DFT results

According to r2SCAN molecular dynamics, one impact of a neutral 25 eV Ar atom on hydroxylated m-HfO2 (-111) bearing 2.3 on-top and 2.3 bridge-bonded OH/nm², after replacement of OH by F at 4.6/nm² (polar angle 0°, aim 0.1 Å from highest Hf, trajectory clearing F at 0.6 Å above the top by 1.88 Å and Hf at 0.4 Å below the top by 0.10 Å, T_slab = 0 K, at F_max on the projectile) (remark: one trajectory, not a mean) has a force on the projectile of 76.8 eV/Å, a distance from the projectile to the nearest Hf atom of 1.56 Å and a depth of the projectile (below the host's highest atom, negative above it) of -1.13 Å.
According to r2SCAN molecular dynamics, one impact of a neutral 25 eV Ar atom on initially bare TiN(100), after adding 8.4 Cl per nm² (normal incidence (polar angle 0°), impact parameter 0.1 Å to the highest atom (Cl), 0.10 Å to Cl 2.2 Å above the top and 0.10 Å to Ti at the top, slab temperature 0 K, at the force maximum on the projectile) (remark: one trajectory, not a mean) has a force on the projectile of 31.6 eV/Å, a distance from the projectile to the nearest Cl atom of 1.59 Å, a depth of the projectile (below the host's highest atom, negative above it) of -3.46 Å and a kinetic energy of the projectile of 4.44 eV.
At the r2SCAN molecular dynamics level, one impact of a neutral 50 eV Ar atom on β-Si3N4(0001) functionalized with 6.0 Si–H bonds per nm² and 6.0 NH per nm² (impinging normally, impact parameters 0.10 Å (H, 0.6 Å above the top) and 0.53 Å (N, 0.2 Å below the top), slab 0 K, at the peak-force instant for the projectile) (remark: one trajectory, not a mean) shows a force on the projectile of 26.2 eV/Å, a distance from the projectile to the nearest H atom of 1.50 Å, a depth of the projectile (below the host's highest atom, negative above it) of -1.22 Å and a kinetic energy of the projectile of 32.58 eV.
At the r2SCAN molecular dynamics level, one impact of a neutral 50 eV Ar atom on ML MoS2 (target at 0 K, bombarded at 75° to the normal, line of incidence 1.18 and 0.63 Å from two S atoms in the top surface plane, when the incident particle experiences the largest force) (remark: one trajectory, not a mean) shows a force on the projectile of 14.7 eV/Å, a distance from the projectile to the nearest S atom of 1.88 Å, a depth of the projectile (below the host's highest atom, negative above it) of -1.71 Å and a kinetic energy of the projectile of 42.85 eV.